Calculated properties

According to r2SCAN, Li2BeSnSe4 [I-4] has a hole effective mass m_h* harmonically averaged over directions of 0.538 m_e.
At the PBEsol+D3 level, Se2 Sr3 Te1 [P-3m1] shows a hole effective mass m_h* harmonically averaged over directions of 0.419 m_e.
At the r2SCAN level, Li2 Rb1 Sb2 Sc1 [P-3m1] shows a hole effective mass m_h* harmonically averaged over directions of 0.410 m_e.
According to r²SCAN+rVV10, KTlIn2Cl4 [P2/m] (remark: doubtful) has a hole effective mass m_h* harmonically averaged over directions of 0.384 m_e.
At the r2SCAN level, ordered Sr0.75Ca0.25O [Cmmm] shows a hole effective mass m_h* harmonically averaged over directions of 0.906 m_e.
According to rVV10, Cl6 Hg1 Pt1 [C2/m] has a hole effective mass m_h* harmonically averaged over directions of 1.902 m_e, a Voigt–Reuss–Hill shear modulus of 8.48 GPa, an isotropic Young's modulus in the Voigt–Reuss–Hill (VRH) scheme of 22.88 GPa and a Poisson's ratio (Voigt–Reuss–Hill average) of 0.350.
At the TASK level, Ga2AlN2P [Imm2] shows a hole effective mass m_h* harmonically averaged over directions of 0.430 m_e.
According to PBEsol, Cs2 Te5 [C2/m] (remark: doubtful: the gap is so narrow that the bands may be inverted) has a hole effective mass m_h* harmonically averaged over directions of 0.347 m_e.